Relaxed structures from a DFT study of these cases:
- a Si dangling bond (backed by three N) with B in place of the Si near the interface of Si3N4 on the polar faces of Al0.25Ga0.75N
- a Si dangling bond (backed by three N) near the interface of Si3N4 on the polar faces of Al0.25Ga0.75N

They can include metastable forms and reference structures, such as a clean host or a free molecule. Learned potentials proposed many of the starting structures, and made any amorphous part.

A periodic cell (Al20BGa55H20N146Si49), relaxed in r2SCAN:
291
Lattice="11.4786 0 0 -0.4415 11.4701 0 -0.3003 -0.2072 23.7841" pbc="T T T"
H 7.282 10.298 0.009
N 10.194 1.194 0.472
N 0.027 6.623 0.532
N 6.126 4.964 0.594
N 9.177 4.394 0.696
N 6.991 1.964 0.783
N 3.833 2.704 0.848
N 0.741 3.512 0.836
N 5.25 8.009 0.848
N 2.123 8.883 0.818
N 10.56 9.669 0.809
N 4.303 11.06 0.775
N 1.632 0.406 0.928
N 3.086 5.779 0.905
N 8.3 7.355 0.904
N 7.467 10.407 0.996
Ga 8.743 2.483 1.245
Al 0.402 1.668 1.346
Al 4.779 6.208 1.329
Ga 1.789 7.032 1.35
Ga 10.132 7.847 1.324
Al 9.248 10.957 1.303
Ga 6.536 0.259 1.416
Ga 3.355 0.878 1.427
Ga 5.684 3.169 1.4
Ga 2.569 4.081 1.449
Ga 10.947 4.865 1.399
Ga 7.809 5.551 1.397
Al 0.838 10.175 1.397
Ga 6.982 8.612 1.52
Ga 3.905 9.298 1.466
N 8.79 2.502 3.249
N 9.227 10.926 3.222
N 0.358 1.743 3.263
N 5.664 3.311 3.346
N 10.963 4.835 3.308
N 7.815 5.533 3.333
N 4.835 6.303 3.296
N 1.738 7.098 3.348
N 10.101 7.831 3.281
N 0.861 10.064 3.308
N 6.527 0.193 3.362
N 3.49 0.94 3.374
N 2.573 4.043 3.393
N 6.945 8.599 3.428
N 3.899 9.299 3.393
Ga 1.683 0.432 3.911
Ga 10.098 1.23 3.935
Ga 6.999 1.999 3.924
Ga 9.194 4.279 3.934
Al 3.052 5.817 3.89
Ga 10.546 9.638 3.918
Ga 3.9 2.741 3.976
Ga 0.802 3.507 3.959
Al 6.086 5.049 3.952
Ga -0.03 6.599 3.979
Ga 8.328 7.325 3.953
Al 5.215 8.051 3.978
Al 2.138 8.841 3.976
Ga 7.454 10.418 3.955
Ga 4.343 11.124 4.017
N 6.104 5.036 5.84
N 3.003 5.836 5.825
N 1.693 0.451 5.884
N 10.096 1.219 5.888
N 6.986 1.949 5.893
N 3.895 2.741 5.918
N 0.774 3.536 5.913
N 9.249 4.293 5.887
N -0.029 6.55 5.931
N 8.334 7.349 5.893
N 5.19 8.114 5.864
N 2.164 8.842 5.88
N 10.536 9.643 5.87
N 7.421 10.444 5.908
N 4.369 11.117 5.971
Al 6.546 0.203 6.52
Ga 8.761 2.492 6.504
Ga 5.668 3.252 6.523
Ga 2.571 4.046 6.51
Al 10.981 4.795 6.512
Ga 7.871 5.549 6.486
Ga 4.773 6.31 6.506
Al 1.724 7.086 6.477
Ga 10.112 7.864 6.519
Ga 6.973 8.631 6.487
Al 3.894 9.353 6.508
Ga 0.832 10.135 6.539
Ga 9.21 10.906 6.534
Ga 3.454 0.953 6.553
Ga 0.385 1.729 6.552
N 6.536 0.21 8.426
N 8.757 2.498 8.448
N 10.991 4.786 8.409
N 7.825 5.548 8.423
N 1.727 7.09 8.37
N 6.943 8.619 8.435
N 3.922 9.322 8.4
N 3.422 0.996 8.517
N 0.417 1.695 8.523
N 5.63 3.28 8.483
N 2.611 4.003 8.474
N 4.826 6.31 8.466
N 10.105 7.905 8.463
N 0.847 10.185 8.513
N 9.211 10.909 8.487
Ga 9.199 4.308 9.023
Al 6.106 5.028 9.045
Ga -0.039 6.598 9.02
Ga 8.313 7.355 9.006
Al 5.221 8.085 9.022
Ga 10.087 1.231 9.105
Ga 6.98 1.993 9.086
Al 3.897 2.753 9.097
Ga 0.841 3.513 9.126
Ga 3.02 5.809 9.086
Ga 2.154 8.852 9.105
Ga 7.426 10.402 9.076
Ga 4.309 11.128 9.058
Al 1.717 0.448 9.162
Ga 10.559 9.687 9.182
N 9.193 4.313 10.948
N 6.127 5.001 10.94
N -0.017 6.642 10.944
N 8.341 7.381 10.916
N 5.209 8.086 10.909
N 3.9 2.765 10.999
N 2.963 5.841 11.035
N 7.428 10.411 11.041
N 4.262 11.048 11
N 1.685 0.453 11.087
N 10.068 1.295 11.051
N 7.038 1.981 11.06
N 0.817 3.495 11.129
N 2.177 8.806 11.076
N 10.557 9.753 11.203
Ga 10.966 4.867 11.525
Ga 6.463 0.168 11.589
Al 8.786 2.58 11.578
Ga 5.667 3.23 11.628
Ga 7.859 5.621 11.579
Ga 4.782 6.273 11.555
Ga 10.097 7.9 11.598
Ga 6.981 8.596 11.559
Al 3.926 9.267 11.601
Ga 3.473 0.967 11.707
Al 0.352 1.706 11.652
Al 1.668 7.072 11.676
Ga 2.602 4.058 11.785
Ga 9.129 11.024 11.751
Ga 0.941 10.119 11.867
H 0.237 1.511 13.233
H 3.708 1.123 13.284
N 6.092 0.021 13.423
N 8.945 2.95 13.385
N 6.975 8.288 13.448
N 10.793 5.208 13.454
N 8.072 5.776 13.495
N 5.003 6.118 13.454
N 1.39 7.164 13.55
N 9.987 7.824 13.493
N 4.054 8.703 13.553
N 5.57 3.151 13.729
N 2.945 4.284 13.664
N 9.022 0.004 13.804
N 1.569 9.847 13.821
H 6.543 3.405 13.942
H -0.018 4.542 13.876
Si 9.146 4.572 13.934
H 4.259 9.638 13.944
Si 8.39 7.422 14.005
Si 5.483 7.628 14.043
Si -0.218 6.85 14.118
Si 4.548 4.667 14.216
H 0.439 2.665 14.311
Si 2.378 8.358 14.318
H 9.321 10.979 14.356
Si 5.607 1.356 14.452
Si 6.956 11.194 14.485
Si 8.841 1.73 14.568
N 0.546 3.403 15.019
N 7.261 1.396 15.146
Si 2.169 3.912 15.132
Si 0.899 10.623 15.12
N 1.532 0.824 15.407
N 10.672 10.668 15.541
N 9.194 4.331 15.604
N 3.37 2.757 15.723
N 8.459 7.868 15.713
N 4.661 0.483 15.779
N 10.092 1.849 15.776
N 5.683 7.669 15.756
N 6.585 10.19 15.791
N 4.704 4.856 15.949
N -0.391 6.803 15.873
Si 10.606 3.472 16.041
N 2.805 8.063 16.008
Si -0.1 0.826 16.15
Si 3.031 1.198 16.169
H 9.027 5.126 16.206
N 1.944 5.266 16.261
Si 7.031 8.601 16.296
Si 4.541 3.367 16.85
Si 9.797 7.597 16.754
Si 4.367 7.944 16.752
N 1.282 10.035 16.76
Si 5.268 10.88 16.783
H 6.424 2.083 16.919
Si 0.491 5.766 17.014
Si 3.44 5.413 17.064
Si -0.369 10.215 17.161
N 4.244 9.592 17.395
N 11.056 4.227 17.482
Si 2.506 9.176 17.46
N 5.708 2.392 17.584
H 6.806 6.037 17.707
N 2.639 1.375 17.831
N 10.291 8.932 17.799
N -0.143 0.335 17.874
N 6.866 0.141 18.032
N 9.385 6.448 17.95
N 4.048 6.724 17.961
N 7.081 8.782 18.011
N 3.5 4.025 18.068
H 2.087 0.635 18.239
N 0.595 6.768 18.447
H 8.715 2.163 18.571
Si 7.919 6.005 18.669
Si 7.378 10.375 18.735
Si 2.674 2.769 18.826
Si 10.056 3.904 18.934
Si 5.953 1.308 19.011
N 9.637 2.225 18.995
Si 10.557 6.533 19.231
N 2.103 8.863 19.197
Si 10.363 0.705 19.287
N 8.354 4.464 19.276
N 8.979 10.689 19.371
Si 10.109 9.313 19.505
Si 6.488 8.148 19.575
Si 4.266 6.298 19.688
N 4.983 0.005 19.814
N 1.258 3.045 19.811
Si 1.593 7.284 19.803
N 10.924 5.006 19.943
N 5.405 4.949 20.043
N 3.744 2.4 20.105
N 2.551 5.876 20.137
N 7.481 6.885 20.112
N 4.883 7.95 20.134
N 6.395 2.519 20.227
N 9.888 7.789 20.18
N 6.631 9.78 20.169
N 2.15 0.343 20.373
Si 7.08 4.103 20.353
Si 1.72 10.087 20.437
Si 1.111 4.67 20.473
N -0.025 9.906 20.457
Si 3.776 0.794 20.669
Si 4.913 3.417 20.667
Si 4.777 9.769 20.654
Si 1.134 1.622 20.916
N 10.994 0.951 21.01
H -0.386 10.719 20.974
Si 8.678 7.391 21.328
N 0.686 7.379 21.427
H 0.155 8.25 21.391
N 3.14 9.897 21.526
Si 7.255 10.116 21.769
N 8.36 0.302 22.008
N 7.242 4.306 22.143
N 0.756 4.839 22.185
N 9.506 6.026 22.216
N 8.197 8.768 22.177
N 5.53 10.167 22.258
H 7.559 0.844 22.354
N 4.076 0.951 22.35
Si 9.801 1.269 22.374
N 1.693 2.336 22.394
N 10.083 3.047 22.379
N 4.715 3.618 22.368
Si -0.192 6.242 22.497
Si 8.91 4.407 22.716
Si 4.048 10.835 22.812
Si 3.469 2.44 22.912
Si 0.365 3.36 22.898
B 5.929 4.24 22.962
H 4.992 7.913 23.615
H 1.89 8.656 23.58
H 10.203 9.44 23.569
H 7.944 7.303 23.678

A periodic cell (Al20BGa55H20N146Si49), relaxed in HSE06:
291
Lattice="11.4786 0 0 -0.4415 11.4701 0 -0.3003 -0.2072 23.7841" pbc="T T T"
H 7.313 10.288 0.013
N 10.197 1.192 0.473
N 0.025 6.621 0.527
N 6.128 4.96 0.592
N 9.178 4.392 0.694
N 6.994 1.961 0.802
N 3.835 2.702 0.845
N 0.744 3.51 0.834
N 2.122 8.882 0.828
N 10.561 9.668 0.822
N 4.305 11.054 0.769
N 1.634 0.403 0.945
N 3.086 5.778 0.926
N 8.303 7.354 0.908
N 5.251 8.006 0.858
N 7.473 10.401 1.001
Ga 8.746 2.481 1.248
Al 4.78 6.205 1.337
Ga 10.134 7.845 1.33
Al 9.252 10.956 1.315
Ga 6.54 0.252 1.416
Ga 3.361 0.875 1.426
Al 0.404 1.665 1.351
Ga 5.685 3.169 1.401
Ga 10.948 4.862 1.394
Ga 7.809 5.55 1.395
Ga 1.787 7.031 1.353
Al 0.839 10.174 1.413
Ga 2.571 4.075 1.451
Ga 6.985 8.608 1.527
Ga 3.905 9.294 1.472
N 9.228 10.924 3.232
N 0.359 1.742 3.268
N 8.793 2.499 3.252
N 5.665 3.309 3.348
N 10.964 4.834 3.306
N 7.817 5.531 3.332
N 4.839 6.3 3.301
N 10.102 7.827 3.288
N 0.863 10.061 3.321
N 6.528 0.188 3.364
N 3.495 0.937 3.374
N 2.574 4.038 3.395
N 1.736 7.095 3.351
N 6.947 8.596 3.434
N 3.901 9.297 3.398
Ga 1.688 0.432 3.91
Ga 10.1 1.228 3.939
Ga 7 1.996 3.921
Ga 9.197 4.277 3.935
Al 3.053 5.815 3.887
Ga 10.547 9.633 3.924
Ga 3.902 2.739 3.978
Ga 0.802 3.508 3.959
Al 6.089 5.045 3.956
Ga -0.029 6.594 3.983
Ga 8.327 7.321 3.958
Al 5.216 8.048 3.982
Al 2.142 8.836 3.981
Ga 7.453 10.416 3.96
Ga 4.346 11.121 4.021
N 6.106 5.032 5.843
N 3.005 5.832 5.825
N 1.695 0.448 5.884
N 10.098 1.215 5.891
N 6.988 1.946 5.893
N 3.896 2.738 5.92
N 0.775 3.533 5.914
N 9.25 4.29 5.889
N -0.029 6.547 5.933
N 8.335 7.346 5.898
N 5.192 8.11 5.869
N 2.166 8.839 5.885
N 10.536 9.639 5.875
N 7.423 10.44 5.912
N 4.369 11.114 5.974
Al 6.548 0.199 6.522
Ga 8.762 2.488 6.505
Ga 5.669 3.248 6.523
Ga 2.571 4.043 6.509
Al 10.982 4.791 6.514
Ga 7.872 5.546 6.488
Ga 4.774 6.307 6.505
Al 1.726 7.08 6.478
Ga 10.112 7.86 6.523
Ga 6.974 8.628 6.49
Al 3.897 9.348 6.509
Ga 0.833 10.133 6.538
Ga 9.211 10.904 6.537
Ga 3.455 0.951 6.555
Ga 0.387 1.726 6.551
N 6.537 0.207 8.428
N 8.757 2.494 8.449
N 10.991 4.781 8.412
N 7.826 5.544 8.425
N 1.728 7.085 8.371
N 6.944 8.616 8.438
N 3.924 9.318 8.403
N 3.424 0.992 8.518
N 0.417 1.692 8.522
N 5.631 3.276 8.483
N 2.612 4 8.473
N 4.826 6.306 8.466
N 10.105 7.9 8.466
N 0.847 10.18 8.512
N 9.211 10.905 8.49
Ga 9.199 4.302 9.024
Al 6.106 5.024 9.046
Ga -0.038 6.594 9.019
Ga 8.313 7.35 9.009
Al 5.223 8.08 9.022
Ga 10.088 1.227 9.104
Ga 6.981 1.99 9.086
Al 3.897 2.75 9.096
Ga 0.844 3.508 9.124
Ga 3.021 5.806 9.086
Ga 2.155 8.847 9.102
Ga 7.426 10.399 9.079
Ga 4.311 11.123 9.057
Al 1.718 0.444 9.16
Ga 10.56 9.684 9.183
N 9.195 4.309 10.949
N 6.126 4.996 10.942
N -0.019 6.637 10.945
N 8.341 7.376 10.919
N 5.21 8.079 10.911
N 10.068 1.291 11.049
N 3.9 2.761 10.999
N 2.963 5.837 11.036
N 7.428 10.406 11.045
N 4.266 11.041 11
N 1.685 0.446 11.082
N 7.037 1.977 11.059
N 0.819 3.493 11.123
N 2.175 8.802 11.073
N 10.556 9.748 11.205
Ga 10.968 4.861 11.525
Ga 6.463 0.164 11.592
Al 0.355 1.704 11.643
Al 8.786 2.575 11.576
Ga 5.667 3.225 11.626
Ga 7.86 5.615 11.579
Ga 4.781 6.267 11.557
Ga 10.096 7.894 11.6
Ga 6.981 8.589 11.561
Al 3.925 9.259 11.595
Ga 3.473 0.96 11.7
Al 1.667 7.069 11.676
Ga 9.13 11.022 11.749
Ga 2.602 4.054 11.784
Ga 0.94 10.115 11.864
H 0.249 1.509 13.225
H 3.695 1.115 13.282
N 6.095 0.033 13.428
N 8.946 2.946 13.382
N 6.971 8.274 13.45
N 10.796 5.2 13.454
N 8.075 5.767 13.494
N 5.005 6.104 13.456
N 1.383 7.165 13.55
N 9.982 7.812 13.493
N 4.05 8.69 13.552
N 5.566 3.142 13.737
N 2.941 4.282 13.666
N 9.021 0.008 13.811
N 1.567 9.844 13.821
H 6.536 3.4 13.947
H -0.019 4.537 13.88
Si 9.152 4.566 13.929
H 4.259 9.623 13.939
Si 8.387 7.409 14.007
Si 5.48 7.615 14.042
Si -0.223 6.843 14.117
Si 4.542 4.657 14.222
H 0.448 2.659 14.324
Si 2.375 8.357 14.316
H 9.318 10.987 14.363
Si 5.615 1.362 14.461
Si 6.956 11.202 14.491
Si 8.846 1.731 14.571
N 0.551 3.4 15.027
Si 2.171 3.916 15.138
Si 0.903 10.62 15.123
N 7.266 1.398 15.154
N 1.537 0.82 15.413
N 10.678 10.671 15.541
N 9.198 4.323 15.597
N 3.369 2.76 15.724
N 8.455 7.861 15.714
N 4.665 0.492 15.78
N 10.101 1.848 15.773
N 5.681 7.666 15.754
N 6.584 10.191 15.791
N -0.398 6.796 15.871
Si 10.609 3.47 16.04
N 4.693 4.854 15.954
N 2.805 8.062 16.008
Si -0.093 0.825 16.15
Si 3.035 1.201 16.172
H 9.025 5.114 16.201
N 1.938 5.264 16.269
Si 7.028 8.6 16.29
Si 4.367 7.945 16.75
Si 9.794 7.592 16.753
N 1.281 10.032 16.759
Si 5.269 10.882 16.782
H 6.41 2.071 16.92
Si 4.533 3.366 16.855
Si 0.479 5.763 17.015
Si 3.433 5.413 17.067
Si -0.368 10.214 17.16
N 4.24 9.593 17.385
N 11.049 4.232 17.482
Si 2.506 9.171 17.454
N 5.696 2.384 17.584
H 6.806 6.041 17.712
N 2.64 1.38 17.831
N 10.289 8.93 17.793
N -0.142 0.333 17.872
N 6.854 0.14 18.032
N 9.387 6.444 17.952
N 4.043 6.726 17.959
N 7.077 8.784 18.007
N 3.501 4.027 18.075
H 2.091 0.64 18.239
N 0.591 6.769 18.443
H 8.7 2.172 18.636
Si 7.922 6.007 18.672
Si 7.372 10.377 18.729
Si 2.678 2.768 18.833
Si 10.057 3.91 18.933
Si 5.94 1.311 19.01
N 9.646 2.231 18.995
Si 10.557 6.536 19.233
N 2.104 8.859 19.19
Si 10.368 0.706 19.286
N 8.355 4.468 19.282
N 8.977 10.692 19.362
Si 10.105 9.315 19.495
Si 6.486 8.148 19.57
Si 4.264 6.3 19.683
N 4.984 0.003 19.814
N 1.263 3.05 19.813
Si 1.589 7.281 19.794
N 10.927 5.009 19.943
N 3.745 2.393 20.111
N 5.401 4.951 20.05
N 2.549 5.878 20.133
N 7.477 6.884 20.111
N 4.883 7.954 20.126
N 6.392 2.528 20.219
N 9.881 7.794 20.178
N 6.631 9.78 20.165
N 2.147 0.343 20.367
Si 7.072 4.115 20.355
N -0.023 9.907 20.44
Si 1.721 10.086 20.424
Si 1.112 4.675 20.472
Si 4.78 9.773 20.647
Si 3.774 0.783 20.674
Si 4.914 3.413 20.669
Si 1.137 1.625 20.913
N 10.998 0.949 21.012
H -0.382 10.718 20.959
Si 8.672 7.39 21.324
N 0.674 7.371 21.407
H 0.138 8.236 21.362
N 3.144 9.909 21.512
Si 7.256 10.112 21.764
N 8.369 0.292 22.015
N 7.24 4.304 22.144
N 0.754 4.837 22.184
N 9.502 6.023 22.212
N 8.187 8.761 22.177
N 5.531 10.166 22.249
H 7.566 0.838 22.344
N 4.073 0.947 22.352
Si 9.808 1.263 22.378
N 1.696 2.337 22.393
N 10.085 3.041 22.384
N 4.72 3.612 22.37
Si -0.2 6.236 22.488
Si 8.91 4.403 22.716
Si 4.052 10.833 22.806
Si 3.471 2.438 22.908
Si 0.364 3.356 22.896
B 5.931 4.236 22.961
H 4.994 7.906 23.627
H 1.883 8.665 23.592
H 10.21 9.445 23.584
H 7.951 7.309 23.684
